disordered RuO$_{2}$ layer on Ru(0001), with 3.8 OH per nm² (a model of ruthenium's native oxide), HfCl4 adsorbed on a full inhibitor layer of pyridine (bound by pyridine → pyridine*; 1.9 per nm²), cell footprint 1.57 nm², gas pressure set to 10 Pa | transition-state theory on rev-vdW-DF2//r2SCAN+rVV10 (remark: not checked against measurements; its electronic state is in doubt; one patch of a glass that a learned potential made; the reference layer relaxed to a lower form; with estimated vibrations) | log10 of the equilibrium fractional coverage by the intact molecule, ignoring reactions (250 °C) 0.0
clean W(110) surface, Hf(NO3)4 adsorbed on a full inhibitor layer of butanethiol (bound by BuSH → C4H9S* + ½ H2; 6.1 per nm²), less one molecule per cell,, cell footprint 1.48 nm², gas pressure set to 10 Pa | transition-state theory on optB88-vdW//r2SCAN+rVV10 (remark: not checked against measurements; the adsorbed precursor is ionized, so this holds only at about one per cell; the reference layer relaxed to a lower form; with estimated vibrations) | log10 of the equilibrium fractional coverage by the intact molecule, ignoring reactions (250 °C) -1.8
Ru(0001), with a quarter layer of O in hcp hollows (2×2), MoCl5 adsorbed on a full inhibitor layer of (dimethylamino)trimethylsilane (bound by SiMe3(NMe2) → SiC3H9* + C2H6N*; 1.1 per nm²), 1.76 nm² cell, gas at 10 Pa | transition-state theory on r2SCAN+rVV10 (remark: not checked against measurements; the inhibitors move aside, over an unknown barrier; with estimated vibrations) | log10 of the equilibrium fractional coverage by the intact molecule, ignoring reactions (400 °C) 0.0
clean Cu(111) surface, bis(N,N'-diisopropylacetamidinato)cobalt adsorbed, cell footprint 1.48 nm², gas pressure set to 10 Pa | transition-state theory on r2SCAN+rVV10 (remark: a lower, reacted state exists; the adsorbed molecule has a nearly broken bond) | log10 of the equilibrium fractional coverage by the intact molecule, ignoring reactions (250 °C) -0.2
dimerized Si(100)-(2×1) slab bearing one OH per dimer along one side of the row and one H per dimer along the other, MoCl5 adsorbed on a full inhibitor layer of (dimethylamino)trimethylsilane (bound by SiMe3(NMe2) + H* → SiC3H9* + C2H7N; 3.4 per nm²), cell footprint 1.18 nm², gas pressure set to 10 Pa | transition-state theory on optB88-vdW//r2SCAN+rVV10 (remark: not checked against measurements; with estimated vibrations) | log10 of the equilibrium fractional coverage by the intact molecule, ignoring reactions (400 °C) -7.5
methylated a-SiO$_{2}$ (SiOCH model) with 2.8 Si-CH$_{3}$ and 1.4 OH per nm², bis(ethylcyclopentadienyl)ruthenium adsorbed on a full inhibitor layer of (3-aminopropyl)triethoxysilane (bound by APTES + H* → SiC7H18NO2* + C2H6O; 0.7 per nm²), cell footprint 1.45 nm², gas pressure set to 10 Pa | transition-state theory on r2SCAN+rVV10 (remark: not checked against measurements; one patch of a glass that a learned potential made; the slab may have a lower form; with estimated vibrations) | log10 of the equilibrium fractional coverage by the intact molecule, ignoring reactions (250 °C) -7.4
amorphous HfO2 with 6.7 OH per nm², (cyclopentadienyl)trimethoxohafnium adsorbed on a full inhibitor layer of (dimethylamino)trimethylsilane (bound by SiMe3(NMe2) + H* → SiC3H9* + C2H7N; 2.5 per nm²), 1.19 nm² cell, gas at 10 Pa | transition-state theory on rev-vdW-DF2//r2SCAN+rVV10 (remark: not checked against measurements; one patch of a glass that a learned potential made; with estimated vibrations) | log10 of the equilibrium fractional coverage by the intact molecule, ignoring reactions (250 °C) -8.3
pristine (100) surface of TiN, Mo(CO)6 adsorbed on a full inhibitor layer of benzaldehyde (bound by benzaldehyde → benzaldehyde*; 2.2 per nm²), less one molecule per cell,, cell footprint 1.78 nm², gas pressure set to 10 Pa | transition-state theory on rev-vdW-DF2//r2SCAN+rVV10 (remark: not checked against measurements; its electronic state is in doubt; with estimated vibrations) | log10 of the equilibrium fractional coverage by the intact molecule, ignoring reactions (250 °C) -7.7
amorphous MoO$_{3}$ slab with a surface OH density of 4.1 per nm², modeling the native oxide on molybdenum, tricarbonyl(trimethylenemethane)ruthenium adsorbed on a full inhibitor layer of butanethiol (bound by BuSH + OH* → C4H9S* + H2O; 4.1 per nm²), cell footprint 1.46 nm², gas pressure set to 10 Pa | transition-state theory on optB88-vdW//r2SCAN+rVV10 (remark: not checked against measurements; one patch of a glass that a learned potential made; with estimated vibrations) | log10 of the equilibrium fractional coverage by the intact molecule, ignoring reactions (250 °C) -5.0
hydroxyl-covered hexagonal La$_{2}$O$_{3}$(0001) (OH coverage 10.0 nm⁻²), tetrakis(dimethylamido)hafnium adsorbed on a full inhibitor layer of butanethiol (bound by BuSH + OH* → C4H9S* + H2O; 5.8 per nm²), cell footprint 1.20 nm², gas pressure set to 10 Pa | transition-state theory on rev-vdW-DF2//r2SCAN+rVV10 (remark: not checked against measurements; the slab has a lower form; the surface has many forms, and lower ones may exist; with estimated vibrations) | log10 of the equilibrium fractional coverage by the intact molecule, ignoring reactions (250 °C) -10.8
amorphous WO3 with 4.1 OH per nm² (a model of tungsten's native oxide), carrying the product of O-H* + Mo(MeCp)(CO)2(NO) → O-Mo(CO)2(NO)* + MeCpH, H2 adsorbed, 1.46 nm² cell, gas at 10 Pa | transition-state theory on optB88-vdW//r2SCAN+rVV10 (remark: not checked against measurements; includes a rearrangement of the surface; one patch of a glass that a learned potential made; the precursor's own reaction is doubtful) | log10 of the equilibrium fractional coverage by the intact molecule, ignoring reactions (250 °C) -7.6
amorphous Si3N4 with 4.3 NH2 and 4.3 NH per nm², carrying the product of RuCpEt(CO)2 → RuC9H10O2* (with new covalent bonds), H2 adsorbed, cell footprint 1.16 nm², gas pressure set to 10 Pa | transition-state theory on optB88-vdW//r2SCAN+rVV10 (remark: not checked against measurements; one patch of a glass that a learned potential made; the reference surface relaxed to a lower form; the slab has a lower form) | log10 of the equilibrium fractional coverage by the intact molecule, ignoring reactions (250 °C) -7.5
hydroxylated monoclinic ZrO$_{2}$(-111) facet bearing 4.5 bridging OH groups per square nanometer, (1,3-cyclohexadiene)(p-cymene)ruthenium adsorbed, cell footprint 1.33 nm², gas pressure set to 10 Pa | transition-state theory on optB88-vdW//r2SCAN+rVV10 (remark: not checked against measurements) | log10 of the equilibrium fractional coverage by the intact molecule, ignoring reactions (250 °C) -3.3
product state of O-H* + Ru(EtCp)(dmpd) → O-Ru(EtCp)* + Hdmpd on a-Al$_{2}$O$_{3}$ at 7.2 OH nm⁻², H2 adsorbed, cell footprint 1.11 nm², gas pressure set to 10 Pa | transition-state theory on optB88-vdW//r2SCAN+rVV10 (remark: not checked against measurements; a bond of the adsorbed molecule is much longer than in the gas; one patch of a glass that a learned potential made; the slab has a lower form) | log10 of the equilibrium fractional coverage by the intact molecule, ignoring reactions (250 °C) -10.4
bare Co(0001), H2 adsorbed on a full inhibitor layer of ethanol (bound by EtOH → C2H5O* + ½ H2; 5.4 per nm²), 1.47 nm² cell, gas at 10 Pa | transition-state theory on optB88-vdW//r2SCAN+rVV10 (remark: r2SCAN+rVV10 missed its lab check on layers' densities and losses; a bond of the adsorbed molecule is much longer than in the gas) | log10 of the equilibrium fractional coverage by the intact molecule, ignoring reactions (250 °C) -11.3
clean Rh(111) surface, tetrakis(dimethylamido)hafnium adsorbed on a full inhibitor layer of (dimethylamino)trimethylsilane (bound by SiMe3(NMe2) → SiC5H14N* + ½ H2; 2.0 per nm²), less one molecule per cell,, cell footprint 0.99 nm², gas pressure set to 10 Pa | transition-state theory on optB88-vdW//r2SCAN+rVV10 (remark: not checked against measurements; its electronic state is in doubt; r2SCAN+rVV10's magnetism here may be an artefact; with estimated vibrations) | log10 of the equilibrium fractional coverage by the intact molecule, ignoring reactions (250 °C) -3.2